Simulation summary

When the (110) surface of ZrAu2 (space group I4/mmm) (10.0 Å film) is calculated with DFT (PBEsol), the density of states within about 0.2 eV of the Fermi level is 0.483 states/eV per atom.

We ran HSE06 hybrid DFT on the (100) surface of Pd5Se4 (space group P21/c) (slab thickness = 12.9 Å) and found that its density of states within about 0.2 eV of the Fermi level is 0.363 states/eV per atom.

We ran DFT (PBEsol) on the (100) surface of GaIn2Te2Se (space group Imm2) (slab thickness = 6.3 Å) and found that its density of states within about 0.2 eV of the Fermi level is 0.500 states/eV per atom.

When the (110) surface of BiSnInMg (space group P4mm) (slab thickness = 12.2 Å) is calculated with DFT (PBEsol), the density of states within about 0.2 eV of the Fermi level is 0.497 states/eV per atom.

We ran r2SCAN meta-GGA on the (100) surface of AuNiPdTi (space group I-4m2) (slab thickness = 9.6 Å) and found that its density of states within about 0.2 eV of the Fermi level is 0.748 states/eV per atom.

When the (001) surface of Al2IrSc (space group Cmcm) (slab thickness = 7.0 Å) is calculated with DFT-LDA, the density of states within about 0.2 eV of the Fermi level is 0.462 states/eV per atom.

We ran DFT-LDA on a slab model of the (0001) surface of Zn2PdMg4 (~7 Å thick, indexed on the ordered crystal's axes, outermost Mg replaced by Cd) and found that its density of states within about 0.2 eV of the Fermi level is 0.404 states/eV per atom.

When the (11-20) surface of PtBa2 (space group R-3m) (slab thickness = 13.5 Å) is calculated with DFT (PBEsol), the density of states within about 0.2 eV of the Fermi level is 0.622 states/eV per atom.